amorphous InGaZnO4 of low density (4.75 g/cm³), Zn atom (bonded to 4 O at 1.92 to 2.02 Å), defect-free, quenched sample 5 by r²SCAN with semicore states (remark: such values missed their lab check; a learned potential made the glass) → C_Q(⁶⁷Zn) 5.6 MHz
amorphous In-Zn oxide (In:Zn = 1:3), Zn atom (bonded to 4 O; 2.49 Å from the defect) at an O vacancy (charge +2; the missing O was bonded to 4 Zn; nearest metals Zn at 2.4 Å, Zn at 2.5 Å, Zn at 2.5 Å, Zn at 2.6 Å and Zn at 2.8 Å) by LAK on r²SCAN geometries (remark: such values missed their lab check; a learned potential made the glass) → C_Q(⁶⁷Zn) 43.9 MHz